Computed values

Compound & Space group & Case & Functional & Result \\
\hline
baddeleyite-type hafnium oxide & - & vacancy-titanium pair (V_O–Ti_Hf), +2 charge state, on the oxygen site with 3 hafnium neighbors between 2.04 and 2.14 Å & r2SCAN meta-GGA & Bader partial charge q on one hafnium atom lying 4.4 Å from the defect center 2.65 e; Bader partial charge q on one oxygen atom lying 5.2 Å from the defect center -1.33 e \\
HZO (HfZrO4) & Pc, No. 7 & fluorine-on-oxygen substitution, polar orthorhombic, layer-by-layer Hf/Zr ordering on (001), defect charge +1, O site (nearest neighbors: 2 Hf at 2.04–2.13 Å, 1 Zr at 2.17 Å) & r2SCAN meta-GGA & Bader partial charge q on one hafnium atom lying 2.1 Å from the defect center 2.67 e; Bader partial charge q on one hafnium atom lying 2.3 Å from the defect center 2.66 e; Bader partial charge q on one zirconium atom lying 2.3 Å from the defect center 2.67 e; Bader partial charge q on one oxygen atom lying 2.5 Å from the defect center -1.34 e; Bader partial charge q on one oxygen atom lying 2.6 Å from the defect center -1.32 e; ⟨q_Bader⟩ over 3 O atoms at 2.7 Å from the defect centre -1.33 e \\